[HSE06] beta-Si₃N₄, Si-site Ge, N↑ − N↓ equivalent to 0 μB at q = 0 and 1 μB at q = -1 (remark: one charge is never the lowest (negative U)): mass-weighted displacement ΔQ between charge states 0 and -1 = 2.59 amu^½ Å, maximum atomic displacement between charge states 0 and -1 = 0.24 Å
[rev-vdW-DF2] Al/Ni-terminated NiAl(110) with adsorbed CH₂CHNH₂: ZPE change on adsorption = 0.06 eV, q_Bader(ads) = -0.39 e, change in work function due to adsorption of one adsorbate per 0.94 nm² = -1.16 eV, largest harmonic frequency of the adsorbed species = 3395 cm^-1
[transition-state theory on rev-vdW-DF2//r2SCAN+rVV10] clean copper (111) surface, reaction Si(nBu)(OH)3 → Si(nBu)(OH)2* + OH* (Si(nBu)(OH)3 = butyltrihydroxysilane), surface cell area 0.88 nm², p = 10 Pa (remark: this method missed its lab check on sticking probabilities; crowded by its periodic images; with estimated vibrations): log10 of the rate constant from the adsorbed state in s⁻¹ at 250 °C = 0.3
[r2SCAN] GaN in the NaCl (B1) structure containing 41.7% scandium on the metal sites, 0 GPa, Ga₂₈Sc₂₀N₄₈ quasirandom supercell, single configuration (remark: the same calculation in r2SCAN+rVV10 missed its lab check): relative energy with respect to the wurtzite phase = 292.0 meV per formula unit
[transition-state theory on r2SCAN+rVV10 with PBEsol's prefactor] isolated Ru adatom at the B-type step of Ru(0001), triangular microfacet, with every third step-edge site occupied by W (remark: this method missed its lab check on barriers; the slab's magnetism may be an artefact; the added element's arrangement is assumed; the prefactor is assumed, and may be tenfold off): exchange-mediated step-descent rate per path, 25 °C = 0.024 s⁻¹, exchange-mediated step-descent rate per path, 100 °C = 17 s⁻¹, exchange-mediated step-descent rate per path, 250 °C = 31000 s⁻¹, exchange-mediated step-descent rate per path, 400 °C = 1.9e+06 s⁻¹
[rev-vdW-DF2] alpha-cristobalite SiO₂ (101) surface carrying 4.9 × 10¹⁴ single silanols/cm², band of the bend of OH bonded to Hf (mixed with the Hf-O stretch of OH bonded to Hf; bend of OH bonded to Hf and Si; one mode per cell) at the reacting site after the step Hf-O-H* + SiCl4 → Hf-O-SiCl3* + HCl (earlier: HfCl4 binds at O-H and loses Cl as HCl, then H2O replaces the grafted group's Cl with OH, releasing HCl (three times)), A_cell = 1.6 nm² (remark: not checked against measurements; the product may have lower forms; less sure, as it couples to atoms that were held): absolute IR intensity A per cell (E-field perpendicular to the surface) = 7.7 km/mol
[r2SCAN+rVV10] Hf₀.₅Zr₀.₅O₂ with the monoclinic P21/c structure and dual cation substitution by Al (6.25%) and Ta (6.25%), coherent with the (001) plane of the polar phase at -2% biaxial strain, in its own most stable orientation, one SQS supercell (Hf₁₄Zr₁₄Al₂Ta₂O₆₄) (remark: not checked against measurements): mean static relative permittivity at constant strain = 18.3, static ε^S33 in the film frame, long axis along the normal and twofold axis in the plane = 15.6, average high-frequency dielectric constant ε∞ = 4.76, smallest principal value of εr^S (static) = 15.3, middle principal static relative permittivity at fixed strain = 19.6, largest principal static dielectric constant at fixed strain = 20.0
[PBEsol] S substituting for Si at the (211) twin boundary in C11b WSi₂, solute coverage of one atom per 0.85 nm² (remark: not checked against measurements): Rice-Wang change in cleavage work per impurity atom (negative when embrittling), impurity left in place on cleavage = -1.60 eV
[r2SCAN] heavily chlorine-doped β-Ga₂O₃ (C2/m) with dopants occupying 2.78% of the oxygen sites (1.6×10²¹ atoms/cm³), periodically repeated neutral dopants, site with 3 Ga neighbors (1 tetrahedrally coordinated), r2SCAN lattice constants of the pristine host, site symmetry m, no SOC (remark: not checked against measurements): electron Fermi energy (EF − Ec) from the unperturbed host band structure at the same carrier concentration = 1.358 eV, DOS at the Fermi level in the rigid-band approximation (undoped host, same electron density) = 2.3e+21 per eV per cm³
[RPBE//rev-vdW-DF2] CoSi₂ (space group Fm3̄m, no. 225), (221)-oriented surface, outer planes as cut: Co/Si2/Co/Si2 at depths of 0.0/0.4/0.9/1.3 Å (remark: not checked against measurements): workfunction = 4.50 eV [expt.: CoSi2 (Fm-3m): work function 4.62 eV (polycrystal)]
[rev-vdW-DF2] Ru substituting for one Si atom at a depth of 5.6 Å in Si-terminated ZrSi₂(021), axes c < a < b, Ru relaxes off the site (remark: this method missed its lab check on pure metals): formation energy of substitutional Ru on the Si site (referenced to the elemental solids) = 1.79 eV
[ωB97M-V//ωB97X-D3(BJ)] gas-phase dissociation TaEtCl3⁺ (rearranged) → TaEtCl2 + Cl⁺ (remark: not checked against measurements; a ground state's spin is unsure): dissociation energy D_0 = 10.94 eV
[TASK] interstitial hydrogen near the interface between amorphous SiO₂ and amorphous InGaZnO₄ in model 2, 3.5 Å inside a-InGaZnO₄ from interface 2, coordinated by 1 O (q = +1) or by 1 Ga and 1 In (q = -1) (remark: one site in one model; one charge is only metastable; the glass itself may hold the carrier; not converged with the cell's size; its depth differs with its charge; the same calculation in HSE06 missed its lab check): E(+1/-1) − EV, with EV of amorphous InGaZnO₄ = 2.72 eV
[transition-state theory on r2SCAN+rVV10] isolated Ir adatom at an Al-alloyed A-type step edge on Ir(111) (Al in alternate edge sites) (remark: this method missed its lab check on barriers; the adatom is metastable, as it's lower once it enters or rearranges the surface; the added element's arrangement is assumed; the prefactor is assumed, and may be tenfold off): exchange-mediated step-descent rate per path, 25 °C = 1e+10 s⁻¹, exchange-mediated step-descent rate per path, 100 °C = 3.1e+10 s⁻¹, exchange-mediated step-descent rate per path, 250 °C = 1.1e+11 s⁻¹
[PBE0-D3(BJ)/SMD//B3LYP-D4 with no outer waters] the aqueous equilibrium [MoO4]²⁻ + HF ⇌ [MoO3F(OH)]²⁻ (remark: not checked against measurements, and ωB97M-V/SMD's mean absolute error on binding constants is 8.1 log units): log_10 K (25 °C) = 0.8
[r2SCAN] 4H-SiC (space group P6₃mc, no. 186), Si-site Mn, at the 2a Wyckoff position with 4 C nearest neighbours, average distance 1.88 Å: on-site magnetic moment of Mn in the -1 charge state, integrated over the PAW sphere = 3.46 μB, on-site magnetic moment of Mn in the -2 charge state, integrated over the PAW sphere = 3.99 μB
[harmonic transition-state theory on r2SCAN+rVV10//rev-vdW-DF2] *CH₃N(CH)CH₂CH₂N(CH₂)CH₃ → *CH₃N(C)CH₂CH₂N(CH₂)CH₃ + *H on the Al/Co-terminated CoAl(110) facet (remark: the same calculation in rev-vdW-DF2 missed its lab check on barriers; the slab's lower magnetic state isn't used): log10(kf/s⁻¹) at 200 °C = 11.5, log10(kf/s⁻¹) at 300 °C = 12.0, log10(kf/s⁻¹) at 400 °C = 12.3, log10 of the reverse rate coefficient in s⁻¹ per surface site at 300 °C, for unit coverages of the reacting species = -2.7
[HSE06 on r2SCAN geometries] a-InGaZnO₄ (low density, 5.24 g/cc), In atom (neighbours O at 2.05, 2.05, 2.06, 2.21 and 2.30 Å; nearest metal Zn at 3.12 Å; 2.61 Å from the defect) at interstitial H (charge +1; as a hydroxyl; nearest metals In at 2.6 Å, In at 2.7 Å, In at 2.7 Å, Zn at 2.7 Å and Zn at 3.6 Å) (remark: such values missed their lab check, which had only other elements; a learned potential made the glass): ¹¹⁵In quadrupole coupling C_Q (eQV_zz/h) = -245 MHz, EFG asymmetry parameter η = 0.72
[ωB97X-D3(BJ)] gas-phase reaction Hf(MeCp)2(CH3)2 + cyclo[OSiH2OSiH2OSiH2] → Hf(OSiH2OSiH2OSiH2CH3)(MeCp)2(CH3), second reactant: a molecular model of a siloxane ring of three Si; surface modeled: silica: hafnium–carbon distance across the broken bond in the product = 5.37 Å, Mayer bond order between the formerly bonded Hf and C atoms in the product = 0.00, new Hf–O bond length in the product = 1.98 Å, Hf–O Mayer bond order in the product (new bond) = 0.90, new Si–C bond length in the product = 1.86 Å, Si–C Mayer bond order in the product (new bond) = 1.14
[ωB97M-V//ωB97X-D3(BJ)] gaseous InCl3(AsH3), name: (arsine)trichloroindium: energy of the optimised anion (weakly bound fragments) relative to the anion at the neutral geometry = -1.53 eV
[HISS] monoclinic ZrO₂ (space group P2₁/c, no. 14), Zr-site Li, N↑ − N↓ equivalent to 1 μB at q = -2 and 0 μB at q = -3 (remark: one charge is never the lowest (negative U); the host also self-traps holes; from an extrapolated curve; such barriers missed their lab check, and real ones can be far lower): classical barrier for hole capture at charge state -3 (configuration-coordinate diagram) = 0.02 eV
[ωB97M-V//ωB97X-D3(BJ)] initial complex formed between Ru(CH₂CHCHCH₂)(CO)₂ and Si₂H₆ in the gas phase before the oxidative-addition step that yields Ru(CH₂CHCHCH₂)(SiH₃)₂(CO)₂, multiplicity: singlet (remark: not checked against measurements): H_rel (298 K, separated reactants as zero) = -119.9 kJ/mol
[HSE06 on r2SCAN geometries] amorphous In-Ga-Zn-O (In:Ga:Zn = 4:2:3), Zn atom (neighbours O at 1.92, 1.99 and 2.00 Å; H at 1.58 Å; nearest metal In at 3.02 Å; 1.58 Å from the defect) at an O vacancy holding one H (charge -1; as H on metal; the missing O was bonded to 1 In, 1 Ga and 2 Zn; nearest metals Zn at 1.6 Å, In at 2.0 Å, In at 2.2 Å, Zn at 2.3 Å and Ga at 3.0 Å) (remark: such values missed their lab check; a learned potential made the glass; it may ionize in a larger cell; metals trap two of the electrons, and in HSE06 such forms are almost never as stable as charge +1): QCC C_Q for Zn-67 = -21.0 MHz, EFG asymmetry parameter η = 0.55
[r2SCAN + Boltzmann transport with a constant mean free path] CuSe2 (space group Pnnm), r2SCAN structure, axes c < a < b (remark: not checked against measurements): transverse orbital magnetoresistance Δρ/ρ at Bλ = 100 T nm (averaged over three axes) = 0.34 %, transverse orbital magnetoresistance Δρ/ρ at Bλ = 1000 T nm (averaged over three axes) = 13 %, longitudinal orbital MR ratio [ρ(B) − ρ(0)]/ρ(0) at Bℓ = 100 T nm, three-axis mean = 0.22 %, longitudinal orbital MR ratio [ρ(B) − ρ(0)]/ρ(0) at Bℓ = 1000 T nm, three-axis mean = 7.2 %
[PBE0-D3(BJ)//ωB97X-D3(BJ)] gas-phase protolysis Sc(N(CH3)2)3 + HCl → Sc(N(CH3)2)2Cl + HN(CH3)2 (remark: the same calculation in ωB97M-V missed its lab check on transition metals' reaction enthalpies): ΔH_rxn at 298 K = -129.5 kJ/mol
[RPBE on r2SCAN geometries] Ni3Ga (space group Pm-3m), coherent twin boundary on (111) (remark: not checked against measurements): planar fault energy = 15.8 mJ/m²
[r2SCAN] the 180° domain wall on (10-10) in R3c LiTaO3, the X wall, at +3% biaxial strain across the polar axis (remark: not checked against measurements): domain wall formation energy per unit area = 77.7 mJ/m², Peierls energy barrier for one-step translation of the whole domain wall = 7.5 mJ/m², ΔP across the domain wall = 112.2 μC/cm2
[r2SCAN+rVV10] a-Al₂O₃ with OH coverage of 7.2 nm⁻², O atom (bonded to H and C, and to Al of the surface) of intact adsorbed MeOH, adsorbed at a surface density of 0.90 × 10¹⁴ per cm² (remark: one small patch, and a learned potential made the glass; the surface is metastable, as it has a lower form): length of the O–H bond = 0.97 Å, length of the O–C bond = 1.45 Å, interatomic distance of the O-Al bond (adsorbate to substrate) = 1.98 Å, vertical position with respect to the top non-H surface atom prior to adsorption = -0.1 Å
[r2SCAN-D4//ωB97X-D3(BJ)] gas-phase reaction SiCl(CH3)3 + SiF(OH)(OSiH3)2 → Si(CH3)3(OSiF(OSiH3)2) + HCl, second reactant: a molecular model of a silanol beside a fluoride; surface modeled: silica (remark: not checked against measurements): ΔH‡(298 K) relative to separated reactants on the singlet surface = 102.7 kJ/mol
[r2SCAN+rVV10] organosilicate glass (SiCOH) with CH2 as a quarter of its bridges (modelled as Si32C16O48H32), reaction Si-C + H2O → Si-OH + H-C of one molecule with one Si-C bond, at one 1.86 Å bond picked for a low transition state, with the attacked Si bonded to 3 O and 1 C, and the leaving C to 2 H and 2 Si at angles of 110°, 110° and 112° to the bond (remark: barely checked against measurements; the glass is a bond-switching model; probably about 0.2 eV too low, to judge by coupled cluster on molecules): TS energy (relative to the isolated molecule and bare glass) = 1.47 eV, activation barrier ΔE‡ referenced to the molecule's most stable precursor state at the bond = 1.99 eV
[rev-vdW-DF2] bare W(110) substrate, ordered monolayer of the thiol C11H22S (R-SH → RS* + ½ H2, R = undec-10-enyl) (remark: not checked against measurements; a small difference, which magnifies errors): incremental reaction energy per added molecule (3.54 → 4.04 nm⁻², negative if exothermic) = -2.5 eV, incremental reaction energy per added molecule (4.04 → 4.72 nm⁻², negative if exothermic) = -3.4 eV
[r2SCAN] amorphous In-Ga-Zn-O (In:Ga:Zn = 5:1:6), Zn atom (bonded to 4 O; to 5 O without the defect; 2.31 Å from the defect) at interstitial H (charge -1; as a hydroxyl; nearest metals Zn at 2.3 Å, Zn at 2.4 Å, In at 2.7 Å, In at 2.7 Å and In at 3.1 Å) (remark: such values missed their lab check; a learned potential made the glass; metals trap two of the electrons, and in HSE06 such forms are almost never as stable as charge +1; includes a lasting rearrangement of the glass): QCC C_Q for Zn-67 = 23.4 MHz, EFG asymmetry parameter η = 0.82